DFT results

With DFT (r2SCAN), we obtain for Cu1 F9 K3 Pd2 [C2/m, No. 12] a density of states effective mass for electrons of 3.5 m₀, a 300 K effective density of conduction-band states NC of 1.6e+20 cm^-3, a separation between the lowest conduction band and the next one of the same spin of 0.33 eV, a mh of 1.3 m₀, a m*_DOS,h of 2.2 m₀ and an effective density of states at the valence band edge at 300 K of 8.3e+19 cm^-3.

With DFT (r2SCAN), we obtain for As3 Be3 Ho1 [R-3, No. 148] (remark: 4f levels left out) a calculated direct band gap of 1.24 eV.